Computed values

| Crystal | Symmetry | Theory | Superconducting temperature by isotropic Eliashberg theory [K] |
|---|---|---|---|
| HfH | P42/mmc | isotropic Eliashberg theory in PBEsol | 0.0 |
| LiLuHg6 | P-6m2 | isotropic Eliashberg theory in PBEsol | 1.1 |
| La5ThIn2 | P4/mmm | isotropic Eliashberg theory in PBEsol | 8.5 |
| ThCr2Si2-type BaRh2As2 | I4/mmm | isotropic Eliashberg theory in PBEsol | 0.7 |
| Ra2Pt | P63mc | isotropic Eliashberg theory in PBEsol | 0.0 |
| CaYMg2 | Fm-3m | isotropic Eliashberg theory in PBEsol | 0.0 |
| Li4CuAs2 | R3m | isotropic Eliashberg theory in PBEsol | 0.0 |
| Ni6GaTe2 | I4mm | isotropic Eliashberg theory in PBEsol | 0.0 |
| half-Heusler MgCuSb | F-43m | isotropic Eliashberg theory in PBEsol | 0.0 |
| SrAl2 | Imma | isotropic Eliashberg theory in PBEsol | 0.0 |
| Rh3Be2 | I4/mmm | isotropic Eliashberg theory in r²SCAN | 1.8 |
| CaRhBN | P4/nmm | isotropic Eliashberg theory in PBEsol | 0.9 |